Task: estimate the LDA result for a N-on-B substitution in YB6 (yttrium boride) (Pm-3m) (site fraction 1/48) (remark: doubtful: it includes the strain energy of another functional's geometry).
Answer: substitution energy 1.47 eV

Q: What does PET-OMat-S (machine-learned potential) give for a (001)-oriented surface of Ni8Ga2Sb (nickel gallium antimonide) (C2/m) (film 10.9 angstroms in thickness)?
A: The surface energy is 1.94 J/m2.